Relaxed structures from a DFT study of GaAlAs2 (P-4m2) with Cd on 6.25% of the Al sites (6.8×10²⁰ cm⁻³); ordered alloy, periodic array of neutral dopants, at the undoped r2SCAN lattice

They can include metastable forms, forms that only their symmetry keeps from distorting, and reference structures, such as a clean host or a free molecule. Many lattices were held, and may come from another functional.

A doped cell (15 Al, 32 As, 1 Cd and 16 Ga atoms), relaxed in r2SCAN on the undoped crystal's lattice:
64
Lattice="8.0284 8.0284 0 -8.0284 8.0284 0 0 8.0284 11.3381" pbc="T T T"
Ga 0.005 8.025 0.002
Ga 4.009 8.025 0.002
Ga 0.005 12.046 0.002
Ga 4.009 12.046 0.002
As -0.104 2.007 1.35
As -4.016 6.026 1.422
As 0.001 6.017 1.422
As 4.013 6.017 1.422
As -3.91 10.035 1.35
As 0.021 10.035 1.417
As 3.993 10.035 1.417
As 0.001 14.054 1.422
Al -2.007 6.021 2.835
Al 2.007 6.041 2.846
Cd -6.021 10.035 2.835
Al -1.987 10.035 2.823
Al 2.007 10.035 2.835
Al 6.001 10.035 2.823
Al -2.007 14.05 2.835
Al 2.007 14.03 2.846
As -2.011 8.03 4.247
As -2.012 12.041 4.247
As 6.026 12.041 4.247
As -2.003 16.058 4.247
As 2.007 8.05 4.252
As 2.007 12.021 4.252
As -6.021 12.147 4.319
As 2.007 15.953 4.319
Ga 0.003 4.038 5.683
Ga -0.003 8.033 5.667
Ga 4.017 8.033 5.667
Ga -0.003 12.038 5.667
Ga 4.017 12.038 5.667
Ga -4.017 12.067 5.683
Ga 0.003 16.033 5.683
Ga 4.011 16.033 5.683
As -0.006 6.042 7.106
As -4.018 10.035 7.083
As -0.004 10.035 7.095
As 4.018 10.035 7.095
As -0.006 14.029 7.106
As 4.02 14.029 7.106
As -4.008 14.07 7.106
As 0.004 18.064 7.083
Al -2.018 10.035 8.5
Al 2.007 10.035 8.506
Al -2.007 14.05 8.504
Al 2.007 14.039 8.507
Al 6.021 14.05 8.504
Al -6.021 14.06 8.507
Al -1.996 18.064 8.5
Al 2.007 18.064 8.501
As -2.028 12.049 9.901
As 2.007 12.038 9.925
As -6.021 16.061 9.925
As -1.987 16.051 9.901
As 2.007 16.053 9.912
As 6.001 16.051 9.901
As -1.987 20.077 9.901
As 2.007 20.075 9.912
Ga -0.024 12.04 11.324
Ga -3.99 16.06 11.324
Ga 8.004 16.06 11.324
Ga -3.99 20.068 11.324
